Simulation summary

Crystal & System & Theory & Remark & Result \\
\hline
O at the Σ13 (510)[001] symmetric tilt grain boundary in fcc Cu & interstitial, 3.07 solute atoms per nm² & r2SCAN + Landauer transport & this method missed its lab check on pure metals' clean boundaries; may not be converged & RA_doped − RA_clean 0.405 fΩ m²; Sharvin-corrected specific resistance 0.517 fΩ m²; 1 − T̄ (T̄ = mean electron transmission probability) 36.9 %; areal Landauer conductance 0.7131 ×10¹⁵ S/m² \\
O at the asymmetric 35.4° grain boundary (1 -4 1)/(-11 -4 5) (Σ27) in bcc Mo & minimum-energy arrangement found, solute density 3.17 atoms nm⁻² & LAK + Landauer transport & the same calculation in r2SCAN missed its lab check on pure metals' clean boundaries; the solute changed the boundary's structure & RA_doped − RA_clean 0.146 fΩ m²; Sharvin-corrected specific resistance 1.14 fΩ m²; electron reflection coefficient R (mean), (1 $\bar{4}$ 1) side incidence 57.7 %; electron reflection coefficient R (mean), ($\bar{1}$1 $\bar{4}$ 5) side incidence 56.9 %; areal Landauer conductance 0.5017 ×10¹⁵ S/m² \\
H at the (11-21)[1-100] symmetric tilt grain boundary in hcp Ru & interstitial, 4.77 solute atoms per nm² & PBEsol + Landauer transport & the same calculation in r2SCAN missed its lab check on pure metals' clean boundaries; the solute hardly binds there; the solute's site lies off the boundary plane & RA_doped − RA_clean 0.047 fΩ m²; Sharvin-corrected specific resistance 0.444 fΩ m²; 1 − T̄ (T̄ = mean electron transmission probability) 41.0 %; areal Landauer conductance 0.9224 ×10¹⁵ S/m² \\